Computed values

1. WHfS₂Te₂ (P6̄m2, no. 187), biaxially strained by -0.5% in the (0001) plane: rev-vdW-DF2 near-Fermi-level density of states (DOS, window half-width ≈ 0.2 eV) 0.494 states/eV per atom
2. ZrTiN₂Br₂ (Pmm2, no. 25), lattice fixed to that of ZrTiN₂Cl₂: PBE+D3(BJ) computed band gap 1.00 eV
3. Pb2Sn4S3Se3 (Pm), -1% uniaxial strain along [001]: rSCAN volume per atom 27.1 Å^3/atom
4. GeTiO3 (Pm-3m): AM05 me* 0.28 m₀